La₂CoSb₃ [P6₃/mmc] by r2SCAN+rVV10 => theoretical energy gap 0.00 eV
FeRuO4 [Pnc2] by HSE06 hybrid DFT => theoretical energy gap 1.39 eV